Computed values

CH3O on O-precovered Ru(0001) (5.9 O/nm²), 1.02 nm² cell; r²SCAN+rVV10//rev-vdW-DF2 (remark: the same calculation in rev-vdW-DF2 missed its lab check on clean surfaces); formation energy (against CH4(g), H2O(g) and H2(g)) 0.62 eV; change in adsorption energy from the clean surface (positive if weaker) 0.30 eV
Ir(CCHCHCHCH)(CH2CHCHCH2) (with cyclic CCHCHCHCH) adsorbed on the Ir(100) slab; r²SCAN+rVV10//rev-vdW-DF2 (remark: the same calculation in rev-vdW-DF2 missed its lab check; an adsorbate's ring lies on the surface, and has nearly left its metal); formation energy (against Ir(s), CH4(g) and H2(g)) 6.95 eV